Calculated properties

Calculations on a neutral Nb-on-Li antisite (site 2 of 2) in Li2TaNbO6 [R3] (40-atom cell) with PBEsol (remark: doubtful: the moment doesn't fit the electron count, so bands are partly filled on this k-mesh) yield a net spin moment of the cell of 1.434 μB and a largest spin moment on one atom of 0.470 μB.
Calculations on Bi substituting for Te (next to 3 W) in WMoSe2Te2 [P3m1] (1 in 8) with PBE (remark: doubtful) yield a net spin moment of the cell of 0.323 μB and a largest spin moment on one atom of 0.059 μB.
With PBE, we obtain for Sb substituting for S in KBiS2 [R-3m] (1 in 14) (remark: doubtful: the moment doesn't fit the electron count, so bands are partly filled on this k-mesh) a net spin moment of the cell of 0.500 μB and a largest spin moment on one atom of 0.079 μB.
With PBE, we obtain for Cu substituting for Mg in perovskite KMgF3 [Pm-3m] (12.5% Cu) a net spin moment of the cell of 1 μB and a largest spin moment on one atom of 0.763 μB.
Calculations on Mo_Nb in NbTaO₅ [Pm, monoclinic] (1 in 4) with PBE (remark: doubtful: the moment doesn't fit the electron count, so bands are partly filled on this k-mesh) yield a net spin moment of the cell of 0.778 μB and a largest spin moment on one atom of 0.602 μB.
With LDA, we obtain for neutral Liᵢ in Al₄ZnMnTe₈ [P1, triclinic] (28-atom cell) a net spin moment of the cell of 9 μB and a largest spin moment on one atom of 4.180 μB.
With PBE, we obtain for a neutral Al vacancy (site 1 of 2) in InGaAlN3 [P3m1] (36-atom cell) (remark: doubtful: the moment doesn't fit the electron count, so bands are partly filled on this k-mesh) a net spin moment of the cell of 2.842 μB and a largest spin moment on one atom of 0.505 μB.
Calculations on neutral Fᵢ in ZnLi₆Cl₈ [Fm3̄m, cubic] (30-atom cell) with PBE+D4 yield a net spin moment of the cell of 1 μB and a largest spin moment on one atom of 0.511 μB.
Calculations on neutral Va_S (next to 3 Zr) in TiZrS₄ [P3̄m1, trigonal] (24-atom cell) with PBE+D3(BJ) (remark: doubtful: the moment doesn't fit the electron count, so bands are partly filled on this k-mesh) yield a net spin moment of the cell of 1.062 μB and a largest spin moment on one atom of 0.127 μB.
With r²SCAN, we obtain for a neutral Br vacancy in vacancy-ordered double perovskite Rb2TeBr6 [Fm-3m] (36-atom cell) a net spin moment of the cell of 0.999 μB and a largest spin moment on one atom of 0.358 μB.
With PBEsol, we obtain for neutral Ti_Ca in Ti₂CaSrO₆ [I4̄2m, tetragonal] (40-atom cell) (remark: doubtful: the moment doesn't fit the electron count, so bands are partly filled on this k-mesh) a net spin moment of the cell of 0.537 μB and a largest spin moment on one atom of 0.456 μB.
Calculations on Fe_Sn (site 2 of 3) in Sn₃HfO₈ [Pmmm, orthorhombic] (1 in 6) with PBEsol (remark: doubtful: the moment doesn't fit the electron count, so bands are partly filled on this k-mesh) yield a net spin moment of the cell of 2.666 μB and a largest spin moment on one atom of 2.263 μB.
Calculations on C_N (site 1 of 2) in beta-Sn₃N₄ [P6₃/m, hexagonal] (12.5% C) with LAK (remark: doubtful) yield a net spin moment of the cell of 0.429 μB and a largest spin moment on one atom of 0.242 μB.
Calculations on Zn_Al in AlN [F4̄3m, cubic] (6.25% Zn) with PBE yield a net spin moment of the cell of 0.999 μB and a largest spin moment on one atom of 0.109 μB.
Calculations on N_O (site 2 of 4) in Zn₂CdO₃ [R3, rhombohedral] (4.17% N) with HSE03 (remark: doubtful: the k-mesh, or the interpolation on it, may be too coarse) yield a net spin moment of the cell of 1 μB and a largest spin moment on one atom of 0.393 μB.
With LDA+U, we obtain for N_O (6-fold site) in TiZrSr₂O₆ [I4/m, tetragonal] (4.17% N) a net spin moment of the cell of 1 μB and a largest spin moment on one atom of 0.530 μB.